Relaxed structures from a DFT study of interstitial C in a stack of monoclinic HfO2(010) between TiN(001) electrodes with 7.5 more O per nm²

They can include metastable forms and reference structures, such as a clean host or a free molecule. Learned potentials proposed many of the starting structures, and made any amorphous part.

A periodic cell (CHf56N60O128Ti60), relaxed in r2SCAN:
305
Lattice="10.59 0 0 3.6134 10.0883 0 0.1705 -0.6816 30.7804" pbc="T T T"
Ti 1.584 4.244 0.03
Ti 3.891 5.966 0.037
Ti 12.761 8.474 0.035
Ti 3.291 1.722 0.155
N 10.099 4.816 0.205
N 5.96 5.47 0.24
N 8.298 7.235 0.153
N 9.573 0.383 0.34
N 1.23 2.162 0.315
N 7.602 3.078 0.332
N 3.597 3.852 0.292
N 12.441 6.377 0.252
N 4.263 7.977 0.333
N 10.717 8.885 0.256
N 6.585 9.707 0.34
N 5.313 1.438 0.351
Ti 10.027 4.721 2.125
Ti 8.327 7.223 2.093
Ti 7.702 3.011 2.242
Ti 10.665 8.905 2.248
Ti 9.461 0.494 2.277
N 7.401 0.908 2.262
Ti 5.359 1.331 2.308
N 3.276 1.748 2.341
Ti 1.176 2.185 2.308
N 12.101 4.277 2.265
N 8.025 5.142 2.287
Ti 5.989 5.537 2.261
N 3.908 5.944 2.298
Ti 12.41 6.368 2.305
Ti 4.254 8.039 2.348
N 12.752 8.471 2.32
N 8.648 9.304 2.346
Ti 6.605 9.692 2.323
N 0.93 0.049 2.354
N 9.75 2.605 2.384
N 5.647 3.442 2.384
Ti 3.628 3.847 2.359
N 10.361 6.799 2.356
N 6.3 7.608 2.364
Ti 3.285 1.752 4.449
Ti 12.083 4.294 4.419
N 10.062 4.704 4.431
Ti 10.358 6.781 4.447
N 4.222 8.046 4.44
Ti 12.724 8.449 4.439
N 10.698 8.881 4.439
N 6.598 9.729 4.447
Ti 0.899 0.074 4.488
N 9.449 0.488 4.461
Ti 7.407 0.922 4.519
N 5.343 1.332 4.474
N 1.22 2.174 4.456
Ti 9.749 2.635 4.459
N 7.708 3.026 4.469
Ti 5.664 3.436 4.489
N 3.579 3.854 4.459
Ti 8.041 5.103 4.476
N 5.979 5.519 4.452
Ti 3.903 5.949 4.459
N 12.421 6.377 4.455
N 8.337 7.21 4.474
Ti 6.317 7.612 4.491
Ti 8.662 9.298 4.46
Ti 4.195 7.992 6.508
N 12.751 8.458 6.534
N 8.659 9.303 6.529
Ti 6.665 9.728 6.533
N 0.939 0.045 6.552
Ti 9.44 0.474 6.6
N 3.285 1.758 6.555
Ti 1.179 2.254 6.628
N 9.757 2.612 6.555
Ti 7.751 3 6.589
N 5.646 3.436 6.625
Ti 3.558 3.855 6.574
N 12.084 4.296 6.57
N 8.031 5.123 6.563
Ti 5.976 5.532 6.583
N 3.893 5.939 6.617
Ti 12.405 6.368 6.636
N 10.377 6.801 6.577
N 6.29 7.616 6.631
Ti 10.691 8.896 6.604
N 7.406 0.905 6.676
Ti 5.334 1.333 6.662
Ti 8.353 7.205 6.68
Ti 10.064 4.72 6.87
Ti 0.999 -0.145 8.55
N 1.275 2.146 8.576
N 3.53 3.914 8.611
N 4.21 8.005 8.625
N 10.686 8.902 8.646
N 6.624 9.72 8.573
N 9.49 0.248 8.694
N 5.299 1.375 8.652
N 7.654 3.206 8.702
N 10.094 5.005 8.72
N 5.947 5.553 8.674
N 12.445 6.412 8.695
N 8.276 7.18 8.722
Ti 7.496 0.66 8.838
Ti 5.546 3.509 8.891
Ti 3.91 5.977 8.881
Ti 6.252 7.616 8.866
Ti 3.122 1.95 9.222
Ti 10.306 6.913 9.295
Ti 12.809 8.373 9.302
Ti 12.068 4.288 9.448
Ti 7.933 5.339 9.46
Ti 8.293 9.761 9.496
C 8.44 2.823 9.68
Ti 10.333 1.731 10.007
O 1.208 0.376 10.359
O 2.616 3.017 10.688
O 5.465 3.333 10.656
O 10.771 3.386 10.661
O 7.257 0.625 10.768
O 3.834 0.833 10.758
O 3.963 5.89 10.826
O 11.363 7.795 10.796
O 6.106 7.997 10.803
O 8.24 3.414 10.857
O 9.287 6.131 10.891
O 12.014 5.338 11.048
O 13.697 8.391 10.986
O 8.688 8.675 11.019
O 6.914 5.558 11.056
O 9.741 1.026 11.503
Hf 4.81 9.171 11.909
Hf 5.185 4.799 12.005
Hf 10.334 9.172 12.017
Hf 10.293 4.784 12.082
Hf 12.904 6.836 12.141
Hf 7.584 7.135 12.17
Hf 8.191 1.881 12.428
Hf 3.034 1.953 12.364
O 1.45 0.811 12.989
O 6.685 0.754 13.195
O 4.438 3.275 13.275
O 6.146 6.014 13.318
O 9.703 3.265 13.352
O 3.513 5.695 13.428
O 8.768 5.726 13.444
O 11.404 5.895 13.352
O 3.681 8.258 13.438
O 11.679 8.355 13.396
O 6.341 8.477 13.372
O 1.833 3.24 13.499
O 7.066 3.291 13.501
O 9.009 8.275 13.469
O 4.056 0.84 13.763
O 9.205 0.907 13.95
Hf 10.998 1.934 14.423
Hf 5.677 1.972 14.483
Hf 4.93 7.023 14.547
Hf 10.215 6.989 14.57
Hf 3.056 4.201 14.875
Hf 8.357 4.191 14.889
Hf 12.881 9.243 14.924
Hf 7.596 9.266 14.914
O 0.432 0.192 15.547
O 4.737 5.298 15.643
O 5.669 0.245 15.651
O 10.009 5.296 15.677
O 1.629 2.82 15.984
O 4.275 2.844 15.968
O 6.94 2.829 16.006
O 9.589 2.837 15.998
O 6.166 7.901 15.957
O 11.451 7.896 15.971
O 3.508 7.853 16.062
O 8.8 7.86 16.055
O 7.403 5.329 16.282
O 12.696 5.323 16.27
O 3.037 0.238 16.39
O 8.363 0.2 16.455
Hf 5.731 4.235 17.054
Hf 11.021 4.209 17.054
Hf 4.925 9.275 17.073
Hf 10.22 9.282 17.092
Hf 3.032 1.963 17.488
Hf 8.339 1.96 17.5
Hf 7.52 6.997 17.506
Hf 12.806 6.992 17.511
O 1.306 0.91 18.165
O 6.619 0.91 18.198
O 5.804 5.942 18.197
O 11.102 5.929 18.2
O 4.468 3.345 18.513
O 9.764 3.342 18.53
O 1.822 3.355 18.614
O 7.116 3.363 18.621
O 3.65 8.395 18.565
O 6.302 8.391 18.602
O 8.947 8.395 18.564
O 11.598 8.375 18.626
O 3.162 5.928 18.942
O 8.454 5.931 18.944
O 3.955 0.913 18.983
O 9.253 0.911 19.003
Hf 5.688 1.969 19.654
Hf 10.982 1.959 19.656
Hf 4.87 7.009 19.652
Hf 10.168 7.002 19.657
Hf 3.1 4.218 20.083
Hf 8.393 4.217 20.088
Hf 7.574 9.269 20.083
Hf 12.867 9.265 20.094
O 0.396 0.231 20.765
O 5.679 0.243 20.773
O 4.812 5.297 20.793
O 10.107 5.291 20.795
O 1.672 2.829 21.13
O 6.962 2.835 21.137
O 6.144 7.873 21.117
O 11.437 7.868 21.136
O 4.317 2.838 21.182
O 9.612 2.828 21.179
O 3.502 7.882 21.226
O 8.795 7.885 21.206
O 7.452 5.297 21.528
O 12.755 5.291 21.526
O 3.034 0.228 21.565
O 8.325 0.229 21.569
Hf 5.757 4.231 22.233
Hf 11.05 4.215 22.223
Hf 4.93 9.262 22.252
Hf 10.219 9.269 22.252
Hf 3.057 1.945 22.665
Hf 8.344 1.945 22.675
Hf 7.534 7.02 22.671
Hf 12.828 7.002 22.681
O 1.332 0.886 23.378
O 6.622 0.886 23.402
O 11.178 5.879 23.449
O 5.878 5.898 23.472
O 9.774 3.349 23.673
O 4.486 3.35 23.688
O 6.327 8.402 23.732
O 8.969 8.401 23.741
O 1.825 3.322 23.76
O 7.11 3.325 23.768
O 3.676 8.402 23.781
O 11.616 8.384 23.759
O 8.567 5.923 24.022
O 9.26 0.893 24.142
O 3.259 5.927 24.057
O 3.979 0.917 24.152
Hf 10.968 1.962 24.828
Hf 4.909 7.035 24.846
Hf 10.207 7.005 24.817
Hf 5.675 1.971 24.862
Hf 3.052 4.225 25.166
Hf 8.325 4.263 25.169
Hf 7.535 9.296 25.304
Hf 12.851 9.267 25.313
O 5.549 0.321 26.12
O 10.822 0.339 26.055
O 9.537 2.954 26.223
O 6.137 8.002 26.213
O 1.622 2.802 26.33
O 6.895 2.88 26.333
O 4.299 3.013 26.28
O 9.819 5.495 26.266
O 4.494 5.554 26.294
O 8.823 7.937 26.301
O 11.492 7.882 26.25
O 7.195 5.35 26.408
O 12.462 5.259 26.395
O 3.542 7.972 26.451
O 8.136 0.287 26.681
O 2.872 0.38 26.663
Hf 10.25 9.118 27.331
Hf 4.981 9.29 27.355
Hf 10.982 4.162 27.52
Hf 5.703 4.417 27.593
Hf 8.309 2.072 27.667
Hf 2.811 6.458 27.723
Hf 8.296 6.505 27.745
Hf 3.167 2.115 27.787
O 10.027 2.625 28.606
O 11.664 5.702 28.646
O 4.931 2.81 28.709
O 6.596 5.924 28.72
O 9.951 7.487 28.747
O 0.614 0.309 28.948
O 1.927 3.292 28.905
O 7.257 3.4 28.916
O 9.24 5.041 28.854
O 4.044 5.348 28.891
O 7.676 8.135 28.904
O 13.008 7.926 29.04
O 5.249 8.188 29.045
O 6.324 -0.164 29.122
O 3.313 0.75 29.188
O 8.535 0.785 29.22
Ti 10.231 1.419 30.043
Ti 10.58 6.127 30.139
Ti 6.419 7.086 30.249
Ti 8.885 8.602 30.223
Ti 8.203 4.334 30.423
Ti 5.768 2.822 30.456
Ti 4.806 9.294 30.557
Ti 7.495 0.292 30.682

A periodic cell (CHf56N60O128Ti60), relaxed in r2SCAN:
305
Lattice="10.59 0 0 3.6134 10.0883 0 0.1705 -0.6816 30.7804" pbc="T T T"
Ti 1.603 4.183 0.018
Ti 3.909 5.912 0.033
Ti 12.809 8.424 0.038
Ti 3.305 1.671 0.139
N 8.341 7.208 0.141
N 10.129 4.623 0.184
N 5.997 5.335 0.245
N 12.478 6.329 0.244
N 10.741 8.832 0.242
N 9.549 0.375 0.34
N 5.338 1.371 0.342
N 1.245 2.132 0.303
N 7.733 2.973 0.298
N 3.628 3.802 0.278
N 4.281 7.942 0.312
N 6.599 9.698 0.329
Ti 8.356 7.168 2.046
Ti 10.056 4.666 2.122
Ti 6.026 5.473 2.215
Ti 10.69 8.85 2.244
N 0.954 0.001 2.336
Ti 9.492 0.426 2.297
N 7.427 0.842 2.272
Ti 5.396 1.266 2.276
N 3.307 1.694 2.334
Ti 1.195 2.135 2.314
Ti 7.736 2.941 2.27
Ti 3.673 3.779 2.342
N 1.547 4.221 2.26
N 8.062 5.083 2.252
N 3.949 5.888 2.273
Ti 12.448 6.309 2.295
N 10.389 6.732 2.331
Ti 4.296 7.989 2.311
N 12.787 8.414 2.303
N 8.678 9.25 2.33
Ti 6.633 9.652 2.317
N 9.79 2.535 2.353
N 5.683 3.373 2.362
N 6.335 7.55 2.356
N 9.475 0.425 4.447
Ti 3.325 1.678 4.444
N 1.252 2.115 4.439
Ti 9.772 2.583 4.444
N 7.734 2.963 4.429
N 3.61 3.799 4.431
Ti 12.106 4.245 4.4
N 10.093 4.642 4.406
N 6.017 5.46 4.44
Ti 3.949 5.899 4.443
N 12.456 6.316 4.433
Ti 10.386 6.721 4.432
N 4.264 7.985 4.418
Ti 12.757 8.376 4.415
N 10.73 8.815 4.428
N 6.631 9.667 4.448
Ti 0.94 0.007 4.479
Ti 7.428 0.851 4.496
N 5.372 1.269 4.475
Ti 5.703 3.364 4.472
Ti 8.068 5.063 4.456
N 8.37 7.152 4.469
Ti 6.367 7.561 4.469
Ti 8.685 9.235 4.461
N 3.274 1.714 6.528
N 9.793 2.548 6.509
Ti 7.777 2.944 6.473
Ti 3.591 3.801 6.516
N 12.116 4.239 6.547
N 8.079 5.037 6.534
Ti 4.244 7.935 6.495
N 12.807 8.379 6.478
N 8.695 9.239 6.533
N 0.97 -0.013 6.552
Ti 9.48 0.382 6.566
Ti 1.198 2.198 6.602
N 5.661 3.384 6.594
Ti 6.016 5.474 6.599
N 3.941 5.883 6.594
Ti 12.454 6.307 6.573
N 10.411 6.711 6.576
N 6.341 7.55 6.627
Ti 10.725 8.818 6.608
Ti 6.69 9.658 6.556
N 7.426 0.838 6.742
Ti 5.338 1.28 6.725
Ti 8.393 7.126 6.753
Ti 10.105 4.668 6.87
Ti 4.608 9.884 8.54
N 9.559 0.124 8.587
N 5.049 1.476 8.606
N 1.194 2.172 8.599
N 3.529 3.902 8.574
N 4.274 7.94 8.614
N 10.911 8.707 8.562
N 6.605 9.657 8.599
N 7.575 3.096 8.718
N 5.981 5.492 8.659
N 12.496 6.331 8.689
N 8.324 7.051 8.737
N 10.195 4.864 8.775
Ti 3.958 5.929 8.835
Ti 7.619 0.477 8.928
C 8.723 2.829 8.936
Ti 5.486 3.462 8.888
Ti 6.317 7.574 8.94
Ti 3.068 1.996 9.19
Ti 12.173 4.364 9.336
Ti 10.36 6.848 9.309
Ti 12.874 8.28 9.284
Ti 8.011 5.195 9.725
Ti 4.627 -0.198 9.762
Ti 10.319 1.701 10.025
O 0.944 0.344 10.445
O 6.408 0.3 10.366
O 2.599 3.102 10.673
O 5.526 3.36 10.671
O 3.619 0.87 10.818
O 8.669 1.028 10.762
O 3.876 5.841 10.82
O 11.334 7.803 10.815
O 6.055 8.014 10.817
O 9.288 6.227 10.927
O 11.861 5.251 10.987
O 13.688 8.355 11.025
O 6.826 5.666 11.067
O 8.536 8.649 11.149
O 8.476 3.845 11.16
O 10.709 2.799 11.341
Hf 5.136 4.82 12.013
Hf 4.812 9.135 11.97
Hf 10.293 9.211 12.03
Hf 10.188 4.714 12.052
Hf 12.835 6.782 12.117
Hf 7.58 7.138 12.263
Hf 2.942 2.046 12.394
Hf 8.322 2.183 12.404
O 1.44 0.817 13.018
O 6.756 0.926 12.973
O 4.408 3.317 13.281
O 11.33 5.911 13.315
O 6.07 6.03 13.341
O 11.677 8.387 13.394
O 6.356 8.489 13.409
O 7.043 3.38 13.535
O 3.452 5.715 13.454
O 8.706 5.794 13.504
O 3.688 8.271 13.471
O 9.044 8.344 13.51
O 1.81 3.281 13.573
O 9.683 3.372 13.575
O 4.068 0.881 13.709
O 9.362 0.884 13.674
Hf 5.694 2.005 14.418
Hf 10.999 1.974 14.458
Hf 4.902 7.044 14.596
Hf 10.223 7.011 14.572
Hf 3.047 4.238 14.927
Hf 7.591 9.33 14.918
Hf 12.875 9.296 14.882
Hf 8.323 4.255 14.966
O 0.386 0.256 15.584
O 5.699 0.29 15.579
O 4.693 5.346 15.7
O 9.972 5.357 15.74
O 1.627 2.865 16.032
O 4.281 2.87 15.969
O 6.925 2.881 16.011
O 11.438 7.944 15.972
O 6.136 7.953 15.98
O 9.579 2.864 16.054
O 3.471 7.916 16.064
O 8.774 7.929 16.071
O 7.352 5.4 16.318
O 12.659 5.375 16.279
O 3.026 0.292 16.384
O 8.322 0.285 16.363
Hf 11.002 4.248 17.088
Hf 5.716 4.264 17.081
Hf 4.902 9.32 17.089
Hf 10.205 9.321 17.071
Hf 3.024 2.006 17.502
Hf 8.322 1.992 17.511
Hf 12.786 7.04 17.52
Hf 7.497 7.058 17.529
O 1.306 0.946 18.187
O 6.597 0.94 18.189
O 5.791 5.978 18.231
O 11.096 5.971 18.23
O 4.45 3.38 18.527
O 1.806 3.394 18.633
O 7.099 3.394 18.628
O 9.746 3.383 18.563
O 3.633 8.43 18.57
O 6.279 8.44 18.618
O 8.933 8.44 18.572
O 11.578 8.432 18.613
O 3.145 5.965 18.946
O 3.945 0.945 18.991
O 9.246 0.932 18.985
O 8.437 5.972 18.953
Hf 5.672 1.997 19.664
Hf 10.966 1.994 19.668
Hf 4.848 7.042 19.666
Hf 10.145 7.043 19.664
Hf 3.081 4.256 20.097
Hf 8.373 4.258 20.099
Hf 7.556 9.305 20.096
Hf 12.845 9.299 20.102
O 5.658 0.279 20.786
O 10.956 0.268 20.781
O 4.783 5.335 20.815
O 10.078 5.332 20.811
O 1.653 2.859 21.14
O 6.941 2.87 21.143
O 6.124 7.905 21.13
O 11.418 7.903 21.132
O 4.299 2.87 21.189
O 9.59 2.861 21.187
O 3.477 7.918 21.233
O 8.773 7.921 21.217
O 7.425 5.333 21.536
O 12.727 5.325 21.529
O 3.009 0.262 21.568
O 8.292 0.268 21.559
Hf 11.027 4.246 22.229
Hf 5.737 4.264 22.245
Hf 4.908 9.292 22.26
Hf 10.197 9.296 22.262
Hf 3.042 1.972 22.674
Hf 8.322 1.976 22.679
Hf 12.81 7.028 22.688
Hf 7.512 7.05 22.684
O 1.322 0.91 23.391
O 6.607 0.907 23.419
O 5.859 5.927 23.489
O 11.158 5.906 23.456
O 4.471 3.372 23.697
O 9.755 3.378 23.679
O 6.304 8.43 23.741
O 11.593 8.409 23.75
O 1.808 3.353 23.758
O 7.09 3.351 23.773
O 3.655 8.431 23.786
O 8.946 8.425 23.752
O 8.542 5.942 24.029
O 9.25 0.914 24.122
O 3.241 5.954 24.064
O 3.959 0.94 24.161
Hf 10.948 1.99 24.824
Hf 10.178 7.023 24.82
Hf 5.657 1.992 24.873
Hf 4.889 7.072 24.863
Hf 3.036 4.247 25.167
Hf 8.304 4.283 25.179
Hf 7.492 9.319 25.324
Hf 12.821 9.288 25.302
O 5.492 0.353 26.15
O 10.759 0.385 26.068
O 9.531 2.979 26.219
O 11.456 7.909 26.238
O 6.087 8.05 26.23
O 1.616 2.827 26.319
O 6.894 2.898 26.335
O 4.291 3.047 26.287
O 9.8 5.513 26.278
O 4.481 5.581 26.31
O 8.786 7.949 26.308
O 12.446 5.285 26.389
O 7.178 5.375 26.422
O 3.504 8.001 26.454
O 8.079 0.311 26.633
O 2.813 0.415 26.657
Hf 10.217 9.138 27.312
Hf 4.909 9.358 27.38
Hf 10.978 4.163 27.523
Hf 5.702 4.43 27.606
Hf 8.33 2.062 27.656
Hf 2.83 6.451 27.717
Hf 3.172 2.121 27.782
Hf 8.298 6.505 27.763
O 10.034 2.624 28.598
O 11.676 5.7 28.646
O 4.96 2.788 28.696
O 6.601 5.931 28.749
O 9.969 7.486 28.744
O 1.938 3.291 28.896
O 7.28 3.377 28.919
O 9.257 5.038 28.867
O 4.058 5.317 28.883
O 7.705 8.154 28.907
O 0.582 0.354 28.988
O 13.042 7.905 29.046
O 5.246 8.233 29.036
O 6.378 -0.173 29.122
O 3.354 0.741 29.169
O 8.597 0.744 29.171
Ti 10.585 6.164 30.11
Ti 10.105 1.587 30.197
Ti 6.395 7.195 30.205
Ti 8.92 8.616 30.246
Ti 5.808 2.749 30.425
Ti 8.234 4.274 30.427
Ti 4.734 9.41 30.528
Ti 7.593 0.231 30.649

A periodic cell (CHf56N60O128Ti60), relaxed in r2SCAN:
305
Lattice="10.59 0 0 3.6134 10.0883 0 0.1705 -0.6816 30.7804" pbc="T T T"
Ti 1.585 4.261 0.03
Ti 3.895 5.992 0.047
Ti 12.769 8.507 0.033
Ti 3.299 1.749 0.159
N 10.103 4.843 0.213
N 5.969 5.495 0.243
N 12.446 6.4 0.249
N 8.309 7.252 0.152
N 9.584 0.403 0.338
N 5.325 1.469 0.349
N 1.236 2.185 0.31
N 7.609 3.107 0.342
N 3.603 3.875 0.289
N 4.268 8.001 0.331
N 10.721 8.92 0.252
N 6.601 9.723 0.338
Ti 10.037 4.739 2.141
Ti 8.335 7.25 2.099
Ti 7.717 3.041 2.243
Ti 10.671 8.935 2.248
N 0.94 0.075 2.342
Ti 9.463 0.535 2.288
N 7.409 0.94 2.265
Ti 5.37 1.365 2.311
N 3.29 1.771 2.328
Ti 1.178 2.207 2.318
N 12.111 4.305 2.254
N 8.033 5.168 2.298
Ti 5.995 5.567 2.26
N 3.919 5.975 2.29
Ti 12.418 6.397 2.298
N 10.368 6.828 2.346
Ti 4.267 8.07 2.344
N 12.76 8.496 2.31
N 8.655 9.335 2.346
Ti 6.618 9.718 2.315
N 9.75 2.636 2.399
N 5.657 3.471 2.396
Ti 3.638 3.875 2.351
N 6.307 7.64 2.361
Ti 3.306 1.778 4.432
N 1.235 2.204 4.42
N 3.596 3.886 4.442
Ti 12.105 4.317 4.404
N 10.068 4.731 4.435
N 12.433 6.411 4.435
Ti 10.364 6.829 4.429
N 4.231 8.087 4.441
Ti 12.745 8.498 4.418
N 10.703 8.912 4.42
Ti 0.913 0.104 4.467
N 9.454 0.521 4.45
Ti 7.399 0.94 4.524
N 5.352 1.363 4.475
Ti 9.752 2.651 4.501
N 7.712 3.059 4.507
Ti 5.682 3.482 4.505
Ti 8.029 5.161 4.477
N 5.986 5.56 4.454
Ti 3.921 5.98 4.452
N 8.341 7.244 4.465
Ti 6.32 7.649 4.493
Ti 8.66 9.319 4.459
N 6.6 9.766 4.457
N 3.287 1.798 6.549
Ti 1.243 2.245 6.501
Ti 3.569 3.897 6.533
N 12.135 4.329 6.488
Ti 4.2 8.098 6.525
N 12.769 8.491 6.506
N 8.654 9.339 6.525
N 0.929 0.105 6.575
Ti 9.447 0.47 6.571
Ti 7.731 3.08 6.597
N 5.661 3.48 6.642
N 8.035 5.154 6.583
Ti 5.978 5.595 6.608
N 3.904 6.002 6.616
Ti 12.439 6.396 6.565
N 10.386 6.808 6.578
N 6.281 7.691 6.643
Ti 10.702 8.877 6.563
Ti 6.631 9.781 6.573
N 7.393 0.924 6.708
Ti 5.316 1.351 6.66
N 9.771 2.641 6.661
Ti 10.101 4.781 6.699
Ti 8.347 7.253 6.71
N 1.301 2.233 8.535
N 10.868 8.756 8.543
N 9.452 0.392 8.631
N 5.221 1.477 8.62
N 3.545 3.961 8.605
N 10.26 4.754 8.613
N 4.196 8.114 8.631
N 6.579 9.818 8.622
N 5.903 5.645 8.653
N 12.456 6.427 8.691
N 8.267 7.241 8.683
Ti 0.906 0.111 8.761
Ti 7.434 0.554 8.792
Ti 10.053 2.671 8.829
Ti 5.48 3.512 8.849
Ti 3.879 6.03 8.806
Ti 6.184 7.803 8.855
N 7.75 3.393 8.968
Ti 3.178 1.912 9.178
Ti 10.505 6.828 9.223
Ti 12.856 8.443 9.237
Ti 12.193 4.221 9.448
Ti 7.836 5.503 9.416
Ti 8.31 9.799 9.701
C 8.009 2.964 10.183
O 6.469 0.167 10.436
O 8.255 1.697 10.43
O 1.024 0.43 10.527
O 10.55 3.184 10.583
O 2.601 3.018 10.701
O 5.432 3.356 10.653
O 3.775 0.845 10.809
O 3.842 5.962 10.822
O 9.262 6.056 10.768
O 11.241 7.732 10.835
O 5.99 8.024 10.811
O 11.923 5.267 11.012
O 6.779 5.649 10.997
O 13.545 8.504 11.03
O 8.457 8.556 11.149
O 8.162 3.689 11.239
Hf 5.054 4.821 11.94
Hf 4.753 9.141 11.92
Hf 10.206 4.694 11.959
Hf 10.194 9.054 12.033
Hf 12.821 6.812 12.115
Hf 7.502 7.056 12.236
Hf 3.003 1.941 12.375
Hf 8.291 1.941 12.566
O 6.77 0.745 13.067
O 1.493 0.754 13.072
O 4.45 3.244 13.274
O 11.318 5.834 13.279
O 6.072 5.886 13.336
O 9.744 3.211 13.408
O 3.44 5.648 13.429
O 8.717 5.66 13.437
O 3.648 8.172 13.442
O 11.633 8.298 13.419
O 6.305 8.376 13.428
O 1.835 3.204 13.537
O 8.977 8.205 13.529
O 9.439 0.704 13.613
O 7.13 3.171 13.61
O 4.099 0.77 13.711
Hf 5.666 1.913 14.476
Hf 11.052 1.896 14.452
Hf 10.226 6.925 14.559
Hf 4.91 6.971 14.554
Hf 3.065 4.171 14.888
Hf 7.576 9.22 14.922
Hf 12.883 9.167 14.903
Hf 8.363 4.19 14.952
O 0.375 0.174 15.595
O 5.668 0.204 15.621
O 4.715 5.267 15.676
O 10.007 5.261 15.704
O 1.641 2.785 16.013
O 4.286 2.789 15.957
O 6.924 2.808 16.043
O 9.586 2.782 15.989
O 6.139 7.864 15.981
O 11.444 7.851 15.975
O 3.483 7.822 16.052
O 8.786 7.836 16.075
O 8.316 0.214 16.328
O 7.389 5.315 16.298
O 12.683 5.292 16.27
O 3.019 0.216 16.371
Hf 5.726 4.202 17.074
Hf 11.03 4.171 17.078
Hf 4.914 9.245 17.085
Hf 10.216 9.239 17.077
Hf 3.038 1.928 17.5
Hf 8.33 1.921 17.496
Hf 7.512 6.983 17.529
Hf 12.801 6.953 17.52
O 1.326 0.875 18.187
O 6.629 0.861 18.195
O 5.81 5.909 18.224
O 11.108 5.893 18.217
O 4.466 3.31 18.514
O 9.759 3.307 18.526
O 1.824 3.324 18.62
O 7.118 3.323 18.631
O 3.648 8.357 18.561
O 6.298 8.37 18.615
O 8.947 8.37 18.57
O 11.598 8.354 18.608
O 3.166 5.893 18.941
O 8.459 5.902 18.944
O 3.971 0.874 18.975
O 9.267 0.86 18.966
Hf 5.694 1.935 19.66
Hf 10.98 1.93 19.662
Hf 4.868 6.981 19.666
Hf 10.164 6.978 19.663
Hf 3.099 4.191 20.096
Hf 8.389 4.193 20.096
Hf 7.573 9.243 20.096
Hf 12.864 9.237 20.098
O 0.384 0.208 20.77
O 5.677 0.219 20.779
O 4.804 5.273 20.805
O 10.101 5.268 20.799
O 1.669 2.807 21.131
O 6.959 2.813 21.141
O 11.437 7.849 21.128
O 6.142 7.851 21.125
O 4.318 2.809 21.178
O 9.609 2.801 21.173
O 3.499 7.86 21.225
O 8.795 7.86 21.208
O 7.449 5.278 21.527
O 12.751 5.271 21.525
O 3.028 0.212 21.561
O 8.321 0.214 21.558
Hf 5.758 4.21 22.242
Hf 11.049 4.196 22.229
Hf 4.928 9.245 22.261
Hf 10.222 9.25 22.261
Hf 3.057 1.926 22.672
Hf 8.343 1.925 22.681
Hf 7.534 7 22.68
Hf 12.829 6.982 22.688
O 1.333 0.87 23.38
O 6.625 0.869 23.404
O 11.178 5.863 23.449
O 5.881 5.88 23.476
O 4.484 3.334 23.685
O 9.772 3.333 23.669
O 6.329 8.387 23.733
O 8.97 8.385 23.741
O 1.826 3.308 23.759
O 7.112 3.309 23.77
O 3.676 8.386 23.78
O 11.619 8.369 23.754
O 8.571 5.906 24.021
O 3.983 0.899 24.148
O 9.263 0.875 24.138
O 3.263 5.91 24.054
Hf 10.968 1.952 24.834
Hf 10.208 6.991 24.822
Hf 5.675 1.961 24.87
Hf 4.91 7.021 24.853
Hf 3.051 4.212 25.174
Hf 8.323 4.251 25.177
Hf 7.536 9.286 25.311
Hf 12.852 9.257 25.32
O 5.551 0.312 26.12
O 10.822 0.33 26.053
O 9.538 2.943 26.22
O 11.494 7.876 26.248
O 6.138 7.993 26.215
O 1.621 2.798 26.328
O 6.896 2.876 26.333
O 4.298 2.995 26.273
O 4.497 5.538 26.289
O 9.822 5.485 26.263
O 8.829 7.93 26.298
O 7.2 5.347 26.411
O 12.466 5.256 26.395
O 3.547 7.962 26.448
O 8.141 0.283 26.685
O 2.874 0.373 26.663
Hf 10.254 9.115 27.337
Hf 4.984 9.284 27.359
Hf 10.984 4.163 27.528
Hf 5.705 4.426 27.606
Hf 8.307 2.073 27.676
Hf 2.808 6.458 27.732
Hf 3.169 2.113 27.793
Hf 8.3 6.508 27.751
O 10.024 2.634 28.608
O 11.665 5.706 28.646
O 4.931 2.82 28.708
O 6.598 5.934 28.719
O 9.958 7.493 28.745
O 0.623 0.32 28.942
O 1.931 3.3 28.9
O 7.258 3.409 28.92
O 9.245 5.048 28.855
O 4.052 5.361 28.891
O 7.681 8.144 28.898
O 13.009 7.939 29.032
O 5.257 8.198 29.048
O 6.319 -0.152 29.115
O 3.321 0.755 29.191
O 8.533 0.796 29.227
Ti 10.242 1.422 30.046
Ti 10.586 6.143 30.15
Ti 8.885 8.618 30.221
Ti 6.427 7.1 30.255
Ti 8.216 4.352 30.429
Ti 5.777 2.842 30.46
Ti 4.82 9.313 30.561
Ti 7.49 0.304 30.687
